## orthorhombic YBa2Cu3O7, Cl_O defect (site 3 of 4), 14.3% Cl substitution
DFT-r2SCAN results
average distance from the dopant site to its 2 nearest neighbors: 2.375 angstrom
volumetric strain based on volume per atom: 17.80 %

## Au1 Na3 S2 [No. 167], Zn_Au defect, sublattice concentration 1/4
DFT-PBEsol results
remark: doubtful
average distance from the dopant site to its 2 nearest neighbors: 2.217 angstrom